Calculated properties

transition-state theory on ωB97M-V//r2SCAN+rVV10 run on hydroxylated α-cristobalite SiO2(101) with 4.9 single silanols per nm², etch step (*O)3Si(OH) + HCl(g) → (*O)2SiCl(OH) + *OH (HCl breaking the Si-O back bond), 1.63 nm² cell (remark: r2SCAN+rVV10 missed its lab check on barriers) finished: log10 r (r in s⁻¹ per free site) from the gas phase at 1 Torr, 25 °C = -16.6, log10 r (r in s⁻¹ per free site) from the gas phase at 1 Torr, 250 °C = -8.7, log10 r (r in s⁻¹ per free site) from the gas phase at 1 Torr, 600 °C = -4.5, common logarithm of the elementary-step rate constant in s⁻¹ at 25 °C, referenced to the adsorbed state = -11.3, common logarithm of the elementary-step rate constant in s⁻¹ at 250 °C, referenced to the adsorbed state = -1.3, common logarithm of the elementary-step rate constant in s⁻¹ at 600 °C, referenced to the adsorbed state = 4.0
transition-state theory on HSE06-D3(BJ)//r2SCAN+rVV10 with a ωB97M-V cluster correction run on (110)-oriented silicon in which every top surface atom carries one H atom, etch step (*Si)(*SiH)2SiH + HBr(g) → (*SiH)2SiHBr + *SiH (HBr breaking the Si-Si back bond), 1.25 nm² cell (remark: r2SCAN+rVV10 missed its lab check on barriers) finished: log₁₀ of the barrier-crossing rate (s⁻¹ per free site) from the gas phase at 25 °C and 1 Torr = -34.2, log₁₀ of the barrier-crossing rate (s⁻¹ per free site) from the gas phase at 250 °C and 1 Torr = -18.2, log₁₀ of the barrier-crossing rate (s⁻¹ per free site) from the gas phase at 600 °C and 1 Torr = -9.6, decadic logarithm of the barrier-crossing rate constant in s⁻¹ from the adsorbed state at 25 °C = -27.0